Calculated properties

W-Cr-Ga compound WCr<sub>4</sub>Ga (F-43m, No. 216); r2SCAN meta-GGA; shortest Cr–Cr distance 2.37 Å; Cr–Ga nearest-neighbor distance 2.78 Å; W–Cr nearest-neighbor distance 2.78 Å
Rh<sub>3</sub>PdB<sub>2</sub> (rhodium palladium boride) (C2/m, No. 12); r2SCAN meta-GGA; hyperbolic window width 0.00 eV; mean imaginary part of the interband dielectric function from 800 to 2500 nm 47
Bi3(TeO6)(BO3) (P63); r2SCAN meta-GGA; 6s orbital population per Bi atom (occupied states) 1.8; barycentre of the filled part of the Bi 6s band referenced to the valence band edge E<sub>v</sub> -7.97 eV; 6p orbital population per Bi atom (occupied states) 1.3; barycentre of the filled part of the Bi 6p band referenced to the valence band edge E<sub>v</sub> -3.79 eV; 2p orbital population per B atom (occupied states) 1.0; barycentre of the filled part of the B 2p band referenced to the valence band edge E<sub>v</sub> -4.73 eV
CaNbSbO<sub>6</sub> (P-31c, No. 163); r2SCAN meta-GGA; electron mass m* in the basal (ab) plane 0.70 m0; conduction-band effective mass along c 7.1 m0
Ta-Fe-Ir compound Ta<sub>2</sub>Fe<sub>3</sub>Ir (P6<sub>3</sub>/mmc, No. 194); r2SCAN meta-GGA; largest sphere-integrated spin magnetisation 2.63 μB; stabilization energy of the best altermagnetic state over the best competing magnetic state -181 meV per magnetic atom
La-Ag-Au compound LaAgAu<sub>2</sub> (Fm-3m, No. 225); r2SCAN meta-GGA; reflectance (λ = 450 nm) 52 %; reflectance (λ = 550 nm) 58 %; reflectance (λ = 633 nm) 55 %; reflectance (λ = 650 nm) 58 %
CsRhF<sub>4</sub> (cesium rhodium fluoride) (P-1, No. 2); r2SCAN meta-GGA; elastic stiffness C44 12.6 GPa; elastic stiffness C55 9.6 GPa; elastic stiffness C66 7.3 GPa; elastic stiffness C14 2.9 GPa; elastic stiffness C15 1.6 GPa; elastic stiffness C16 -1.2 GPa
MnTeSe<sub>4</sub> (C2/m, No. 12); r²SCAN+rVV10; Drude plasma energy ħΩ_p 1.51 eV; RMS Fermi velocity 3.08 ×10⁵ m/s; resistivity–mean free path product (ρλ) 70.2 ×10⁻¹⁶ Ω m²; smallest principal plasma frequency 1.36 eV; largest principal plasma frequency 1.59 eV; best-axis ρλ 64.5 ×10⁻¹⁶ Ω m²
CoRuAsO<sub>6</sub> (P-31c, No. 163); r²SCAN+U; effective mass of electrons 2.30 m0
SrFe<sub>6</sub>Ge<sub>6</sub> (strontium iron germanide) (P6/mmm, No. 191); r2SCAN meta-GGA; ratio of absorption cross-section to particle volume for a small sphere suspended in water at wavelengths of 400 to 700 nm 11 μm²/μm³; ratio of absorption cross-section to particle volume for a small sphere suspended in water at wavelengths of 700 to 1350 nm 4.5 μm²/μm³
BaCo<sub>2</sub>Sn<sub>2</sub>O<sub>7</sub> (barium cobalt tin oxide) (C2/m, No. 12); r²SCAN+U; 5p orbital population per Ba atom (occupied states) 5.9; barycentre of the filled part of the Ba 5p band referenced to the valence band edge E<sub>v</sub> -11.28 eV; 3d orbital population per Co atom (occupied states) 7.2; barycentre of the filled part of the Co 3d band referenced to the valence band edge E<sub>v</sub> -2.61 eV; 5s orbital population per Sn atom (occupied states) 0.6; barycentre of the filled part of the Sn 5s band referenced to the valence band edge E<sub>v</sub> -7.27 eV
Mg6CrS8 (Fm-3m); r2SCAN meta-GGA; Cr–S nearest-neighbor distance 2.43 Å; Mg–S nearest-neighbor distance 2.58 Å